Simulation summary

Mn2IrAl (F-43m) was studied in r2SCAN, where its atomic volume equals 14 Å³ per atom. Within r2SCAN, Y2Rh3IrGa4 (P-4m2) is found to have an atomic volume of 18 Å³ per atom. Na3CaEu2BiSb2 (Amm2) was studied in r2SCAN+rVV10, where its atomic volume equals 30 Å³ per atom. Within r2SCAN, Ce2Ru2Al (Cmce) is found to have an atomic volume of 20 Å³ per atom. EuNi2Cu3 (P6/mmm) was studied in r2SCAN, where its atomic volume equals 14 Å³ per atom. Within r2SCAN, Ba2Au7Ge (P-4m2) is found to have an atomic volume of 24 Å³ per atom. Sc2ZnGa3 (P3m1) was studied in r2SCAN, where its atomic volume equals 17 Å³ per atom. Li2SeBr6 (P-31m) was studied in r2SCAN+rVV10, where its atomic volume equals 26 Å³ per atom.